Calculated properties

When Ga6BiPO14 (space group R3m) is calculated with GFN1-xTB (tight binding) (remark: doubtful: the cell and its end members may not have kept one structure), the mixing enthalpy with respect to R3m Ga₃PO₇ and R3m Ga₃BiO₇ is 9.940 meV/atom. We ran PET-MAD-S 1.6 (machine-learned potential) on Si4Ge2CSn (space group P3m1) and found that its elastic tensor component C44 is 43.55 GPa, its highest phonon frequency at q = 0 for the cell used in the calculation is 618.8 cm-1 and its mixing enthalpy with respect to P3m1 Si₄Ge₃Sn and P3m1 Si₄C₃Sn is 255.0 meV/atom.